First-principles data

Compound & Symmetry & Case & Functional & Remark & Enthalpy of formation [eV per atom] & experiment \\
\hline
trigonal Rb2TeO3 & P321, #150 & - & MACE-MPA-0 (machine-learned potential) & - & -1.64 & - \\
Li3Zr3PdPt2Ga3 & Imm2 & - & PBEsol & - & -0.80 & - \\
orthorhombic SbAu3 & Pmmn, #59 & - & PBEsol & - & 0.04 & - \\
monoclinic Zn3HgS3Se & Pm, #6 & - & SevenNet-l3i5 (machine-learned potential) & - & -0.59 & - \\
rhombohedral Mg2Hg3OTe4 & R3m, #160 & - & r2SCAN & - & -0.43 & - \\
monoclinic BiSb3Te4Br4 & Cm, #8 & - & HSE06+D3(BJ) & - & -0.45 & - \\
LaRuZnB2 & I-4m2 & - & HSE06 & - & -0.16 & - \\
tetragonal WCuAl4 & I4/mmm, #139 & - & HSE06 & doubtful: it includes the strain energy of another functional's geometry & -0.16 & - \\
trigonal MgZn3Te4 & P3m1, #156 & - & LDA & - & -0.50 & - \\
orthorhombic ZnLa2 & Cmcm, #63 & - & PBEsol & - & -0.16 & - \\
tetragonal Co3GaAl2 & P4/mmm, #123 & - & r2SCAN & - & -0.42 & - \\
monoclinic GaPS2Se2 & C2, #5 & - & PBEsol & - & -0.35 & - \\
HfNiP & P63/mmc & - & r2SCAN & - & -1.15 & - \\
TiO2 & C2/m & - & MS0 & - & -3.28 & TiO2 (phase not stated): formation enthalpy = -940 kJ/mol (298 K) \\
rhombohedral Cs3Ag3As2 & R-3m, #166 & - & PET-OMAD-S (machine-learned potential) & - & -0.33 & - \\
orthorhombic BaSrLa2Ag8 & Immm, #71 & - & PBEsol & - & -0.25 & - \\
cubic NaMgHgSb & F-43m, #216 & - & r2SCAN & - & -0.37 & - \\
monoclinic Zr2TiS3H3Cl3 & Cm, #8 & - & LDA & - & -1.49 & - \\
tetragonal CuIn4AlS8 & P-42m, #111 & - & r2SCAN+D3(BJ)-ATM & - & -0.86 & - \\
tetragonal CuAu2AsS4 & I-42m, #121 & - & PBEsol & - & 0.00 & - \\
rhombohedral ZnSnS3 & R-3, #148 & - & r2SCAN+SOC & doubtful: it includes the strain energy of another functional's geometry & -0.60 & - \\
orthorhombic La2Co5NiCu4 & Cmmm, #65 & - & r2SCAN & - & -0.06 & - \\
hexagonal HfZr2MoN4 & P-6m2, #187 & - & PBEsol & - & -1.43 & - \\
monoclinic Cd2Pb2PSb3 & C2, #5 & - & r2SCAN & - & 0.01 & - \\
MgSnTe2 & R-3m & - & HSE06 & doubtful: it includes the strain energy of another functional's geometry & -0.59 & - \\
tetragonal SnZrSe4 & I-4, #82 & - & PBEsol & - & -0.58 & - \\
GeSb2STe3 & R3m & - & rev-vdW-DF2 & - & -0.22 & - \\
tetragonal Ag2CuSbTe4 & I-42m, #121 & - & PET-OMAD-S (machine-learned potential) & - & 0.04 & - \\
Si5C3Ge2 & I-4m2 & - & PBEsol & - & 0.18 & - \\
hexagonal In2CN2O2 & P6_3/mmc, #194 & - & WC & doubtful: it includes the strain energy of another functional's geometry & -0.69 & - \\
fluorite-type BaF2 & - & starting from the CaF2 prototype & HSE06 & doubtful: it includes the strain energy of another functional's geometry & -4.04 & formation enthalpy = -1200 kJ/mol (298 K) \\
rhombohedral LaBiScAlO6 & R3, #146 & - & PBEsol & - & -2.88 & - \\